CoNiGe4 in No. 166, under 2.5 GPa pressure / HSE / calculated Eg 0.0 eV
dititanium carbide (Ti2C) in No. 162 / HSE / calculated Eg 0.0 eV
Sc2Hf2O7 in C2/m / r²SCAN / calculated Eg 5.0 eV
ordered In0.5Al0.5As0.75P0.25 in No. 25 / GGA-PBEsol / calculated Eg 0.8 eV